Calculated properties

Compound, Symmetry, System, lab value, Functional, Result
silver tetrachloroaurate, C2/c, -1% biaxial strain in the (001) plane, -, HSE06+D3(BJ), lowest q = 0 optical phonon frequency ν_opt (minus sign if imaginary) 27.81 1/cm
ordered In0.75Al0.25As, R3m, -, -, r2SCAN, lowest q = 0 optical phonon frequency ν_opt (minus sign if imaginary) 38.33 1/cm; average lattice thermal conductivity at 300 K 17.70 W/m·K; in-plane (⊥ c) lattice thermal conductivity at 300 K 20.02 W/m·K; orientation-averaged phonon thermal conductivity at 300 K for isotopically pure material 17.73 W/m·K
B3AlN2As2, Cm, -, -, HSE06, lowest q = 0 optical phonon frequency ν_opt (minus sign if imaginary) -253.8 1/cm
AcAg2BS4, I222, -3.6% uniaxial strain along [100], -, r2SCAN, lowest q = 0 optical phonon frequency ν_opt (minus sign if imaginary) 28.53 1/cm
PdAu3Zn4, P4/mmm, -, -, r2SCAN, lowest q = 0 optical phonon frequency ν_opt (minus sign if imaginary) 42.98 1/cm
ordered Hg0.25Cd0.75Se, P-43m, on the lattice of HgZn3Se4, -, r2SCAN, lowest q = 0 optical phonon frequency ν_opt (minus sign if imaginary) -43.16 1/cm
MgCd3Zn2Se6, P3m1, -, -, PBEsol, lowest q = 0 optical phonon frequency ν_opt (minus sign if imaginary) 22.42 1/cm
V2O, P-3m1, -, -, HISS, lowest q = 0 optical phonon frequency ν_opt (minus sign if imaginary) 30.24 1/cm
lead tetroxide, Pbam, +3% uniaxial strain along [010], unstrained Pb3O4 (P42/mbc): refractive index = 2.42 (at 589 nm), PBEsol, lowest q = 0 optical phonon frequency ν_opt (minus sign if imaginary) 29.33 1/cm; mean clamped-ion dielectric constant 6.835; orientationally averaged refractive index in the long-wavelength limit 2.615
Mg6NiPtPd4, I4/mmm, +0.8% uniaxial strain along [001], -, PBEsol, lowest q = 0 optical phonon frequency ν_opt (minus sign if imaginary) 82.19 1/cm
AuAgIn, F-43m, -, -, r2SCAN, lowest q = 0 optical phonon frequency ν_opt (minus sign if imaginary) 104.6 1/cm
Hg6S3SeTe2, C2/m, -, -, PET-OMat-S (machine-learned potential), lowest q = 0 optical phonon frequency ν_opt (minus sign if imaginary) -132.1 1/cm